formula & space group & method & remark & ε(0) \\
\hline
In2AlP2As & #156 & PBEsol & doubtful & 14.0 \\
SnSi3C4 & P-43m & PBEsol & - & 11.6 \\